Task: estimate the DFT-LDA result for KCsO (F-43m) (+0.8% (111) biaxial strain).
Answer: static permittivity 11

Task: estimate the GGA-PBE result for ZnBeS2 (P3m1).
Answer: static permittivity 8

Q: What does PBE+U give for Mn4Cu3BaO12 (Im-3)?
A: The lattice constant a is 7.515 Å.

Q: What does PET-OMat-S+D3(BJ) (machine-learned potential) give for antimony(III) telluride (R-3m) (+4.5% strain along [11-20], no Poisson relaxation)?
A: The energy relative to the unstrained cell is 10.58 meV/atom and the uniaxial stress, positive in tension is 2.336 GPa.

Task: estimate the GLLB-SC result for LiI (Fm-3m) (remark: doubtful).
Answer: hole mass (harmonic mean over directions) 0.725 m_e

Q: What does PET-MAD-S 1.6 (machine-learned potential) give for WTiC (R3m)?
A: The lowest optical phonon at the zone centre (negative if imaginary) is 194.6 cm⁻¹.

Task: estimate the r2SCAN+rVV10 result for MoSnS2Se2 (P3m1).
Answer: calculated band gap 0.0 eV

Q: What does HSE give for MgSrO2 (Pnma)?
A: The calculated band gap is 5.2 eV.

Q: What does SevenNet-l3i5 (machine-learned potential) give for Zn4SeTe3 (P3m1)?
A: The shear modulus (Hill average) is 19.25 GPa, the Young's modulus (Hill average) is 50.72 GPa, the elastic constant C11 is 72.57 GPa, the elastic constant C12 is 37.80 GPa, the elastic constant C13 is 27.07 GPa and the elastic constant C33 is 88.16 GPa.

Task: estimate the GGA-PBE result for TiHf2O6 (I4/mmm).
Answer: calculated band gap 1.5 eV

Task: estimate the GGA-PBEsol result for MoHfCN (P3m1) (-3% (0001) biaxial strain).
Answer: density of states within about 0.2 eV of the Fermi level 0.347 states/eV per atom, mean Fermi velocity 3.703 10⁵ m/s, energy relative to the unstrained cell 45.99 meV/atom and mean in-plane stress, positive in tension -23.04 GPa

Q: What does vdW-DF-cx give for AlFeBi2O6 (R3) (biaxially strained by +3% in the (0001) plane, cell otherwise fixed) (remark: not the ground state; doubtful)?
A: The hole mass (harmonic mean over directions) is 4.463 m_e.

Q: What does GFN1-xTB (tight binding) give for In2PAs (P-4m2) (remark: without LO-TO splitting)?
A: The top optical phonon is 327 cm-1.

Q: What does PET-OMAD-S (machine-learned potential) give for WVCAs (R3m)?
A: The shear modulus (Hill average) is 69.60 GPa, the Young's modulus (Hill average) is 187.9 GPa, the elastic constant C11 is 305.3 GPa, the elastic constant C12 is 133.4 GPa, the elastic constant C13 is 165.4 GPa and the elastic constant C33 is 345.6 GPa.

Task: estimate the r²SCAN result for tetragonal Ruddlesden-Popper Hf2Sr3O7 (-1.6% (001) biaxial strain).
Answer: strain normal to the (001) plane 0.908 %

Q: What does WC give for Cs2LiLuCl6 (R-3m)?
A: The mean electron mass is 1.34 m_e.